Calculated properties

* Zr$_{2}$PtGe [P2$_{1}$/m]: MACE-MPA-0 (machine-learned potential) average volume per atom 20 Å3/atom
* RuIrCo$_{2}$Zn$_{12}$ [Fmm2]: BEEF-vdW DOS within ~0.4 eV of E$_{F}$ 0.444 states/eV per atom